Calculations on CdMgSTe (space group I4̄m2, #119) with MS2 (remark: doubtful: the average over energy may be far from the value at the Fermi level itself, and can even change the other way) yield a DOS within ~0.2 eV of E_F of 0.074 states/eV per atom.